{"formula": "InAl3Ga2N6", "sg": "Cm", "xc": "GGA-PBE", "alloy formation enthalpy from the Cm parent compounds InGa5N6 and InAl5N6 [meV atom⁻¹]": 2.987}